NaLiTaNbS6 (R3)
functional: PET-OMat-S (machine-learned potential)
remark: doubtful: the cell is unstable against strain in DFT
elastic constant C11: 79.82 GPa
elastic constant C12: 35.74 GPa
elastic constant C13: 28.06 GPa
elastic constant C33: 67.96 GPa
elastic constant C44: 0.81 GPa

NaCuCl2 (P3m1)
functional: PET-OMAD-S+D3(BJ) (machine-learned potential)
elastic constant C11: 46.69 GPa
elastic constant C12: 36.31 GPa
elastic constant C13: 28.62 GPa
elastic constant C33: 62.27 GPa
elastic constant C44: -13.27 GPa

Co2PBr (P-6m2)
functional: MACE-MPA-0 (machine-learned potential)
elastic constant C11: 112.2 GPa
elastic constant C12: 43.41 GPa
elastic constant C13: 33.75 GPa
elastic constant C33: 89.09 GPa
elastic constant C44: -12.80 GPa

InCu3O2 (R-3m)
functional: MACE-MPA-0 (machine-learned potential)
elastic constant C11: 59.40 GPa
elastic constant C12: 50.10 GPa
elastic constant C13: 29.69 GPa
elastic constant C33: 43.21 GPa
elastic constant C44: -4.95 GPa

ScNbO4 (I41/a)
functional: MACE-MPA-0 (machine-learned potential)
elastic constant C11: 301.9 GPa
elastic constant C12: 134.9 GPa
elastic constant C13: 63.02 GPa
elastic constant C33: 184.3 GPa
elastic constant C44: -4.44 GPa
highest zone-centre vibration of the computed cell: 757.7 cm⁻¹

NiAlO3 (R-3)
functional: PET-OMat-S (machine-learned potential)
elastic constant C11: 289.6 GPa
elastic constant C12: 155.4 GPa
elastic constant C13: 105.9 GPa
elastic constant C33: 277.9 GPa
elastic constant C44: 24.41 GPa
highest zone-centre vibration of the computed cell: 639.0 cm⁻¹

cuprite-type Ag2O
functional: r²SCAN
elastic constant C11: 83.67 GPa
elastic constant C12: 82.32 GPa
elastic constant C44: -0.90 GPa

Ta3MoO6 (R3)
functional: PET-OMat-S (machine-learned potential)
elastic constant C11: 221.7 GPa
elastic constant C12: 224.7 GPa
elastic constant C13: 192.4 GPa
elastic constant C33: 329.7 GPa
elastic constant C44: 127.8 GPa
highest zone-centre vibration of the computed cell: 590.5 cm⁻¹

cubic vacancy-ordered double perovskite Rb2SnI6
functional: PBEsol
remark: doubtful: the run may have ended in a false, metastable or unconverged electronic or spin state
elastic constant C11: 12.52 GPa
elastic constant C12: 12.42 GPa

CuFeOSe (P3m1)
functional: PET-OMat-S (machine-learned potential)
remark: not the ground state
elastic constant C11: 61.81 GPa
elastic constant C12: 125.4 GPa
elastic constant C13: 57.93 GPa
elastic constant C33: 120.8 GPa
elastic constant C44: 12.79 GPa

MgGeTi2O6 (R3)
functional: PBE
remark: doubtful
elastic constant C11: 235.8 GPa
elastic constant C12: 142.9 GPa

Au3AgIn (P3m1)
functional: PET-OMAD-S (machine-learned potential)
elastic constant C11: 121.9 GPa
elastic constant C12: 120.5 GPa
elastic constant C13: 85.95 GPa
elastic constant C33: 159.9 GPa
elastic constant C44: 10.52 GPa